Calculated properties

We ran PBEsol on FrMnBr3 in P63/mmc (remark: not the ground state) and found that its magnetization M is 1.00 μB/atom.
We ran r2SCAN on cubic Co8SiGe3 in Pm-3m, no. 221 (remark: doubtful) and found that its magnetization M is 0.48 μB/atom.
When tetragonal TaPdNi2Ge2 in P4mm, no. 99 is calculated with r2SCAN, the magnetization M is 0.11 μB/atom.
We ran HSE06 on tetragonal YCuMnGe2 in I-4m2, no. 119 (+0.75% uniaxial strain along [110]) and found that its magnetization M is 0.80 μB/atom.
When tetragonal VRh2Sn in I4/mmm, no. 139 is calculated with r2SCAN, the magnetization M is 0.47 μB/atom.
We ran LDA on Ru2Cu2Co in Immm (on the lattice of Ru2Rh2Co) and found that its magnetization M is 0.22 μB/atom.
We ran optB88-vdW on CrSeTe in P3m1 and found that its magnetization M is 0.79 μB/atom.
We ran PBEsol+U on hexagonal Gd2In in P63/mmc, no. 194 and found that its magnetization M is 5.08 μB/atom.
We ran r2SCAN+rVV10 on rhombohedral NaRuF6 in R-3, no. 148 (+0.5% biaxial strain in the (0001) plane) and found that its magnetization M is 0.38 μB/atom.
When tetragonal Mn2PtGe in P4/mmm, no. 123 (-2.4% uniaxial strain along [100]) is calculated with PBEsol, the magnetization M is 1.23 μB/atom.
We ran BEEF-vdW on 1T-VSe2 in P-3m1 (remark: doubtful: it relaxed to a cell whose proportions differ from the given one's by over 8%) and found that its magnetization M is 0.27 μB/atom.
When orthorhombic Mn3Mo in Immm, no. 71 (-1.6% biaxial strain in the (001) plane) is calculated with WC, the magnetization M is 0.82 μB/atom.
We ran r2SCAN on tetragonal Fe2B in I4/mcm, no. 140 and found that its magnetization M is 1.55 μB/atom. Measurements on it find a saturation moment per atom of 1.27 μB (extrapolated to 0 K).
When cubic ZrFe4Au in F-43m, no. 216 is calculated with r2SCAN, the magnetization M is 1.53 μB/atom.
We ran r2SCAN on monoclinic Cr2TiNbHf2N6 in C2, no. 5 and found that its magnetization M is 0.38 μB/atom.
We ran HSE06+D3(BJ) on rhombohedral MgVI4 in R-3m, no. 166 (+3.6% uniaxial strain along [11-20]) and found that its magnetization M is 0.50 μB/atom.